Calculated properties

S2 W1, S knock-on, 2H polytype, coordination 3 to W, 168-atom box at 0 K, r2SCAN+rVV10-relaxed lattice, recoil direction about 3° from [11-20], 47° away from a neighbour bond, impact parameter 0.2 Å relative to the S atom 3.2 Å ahead by r2SCAN molecular dynamics → greatest kinetic energy of any other atom (after a recoil of 22.6 eV) 6.6 eV, greatest kinetic energy of any other atom (after a recoil of 24.8 eV) 8.2 eV